DFT results

Within LDA, Pb3Sn3SeS5 in Cm is found to have a ΔH_mix relative to PbSnSe2 (R3m) and PbSnS2 (R3m) of 1.037 meV/atom.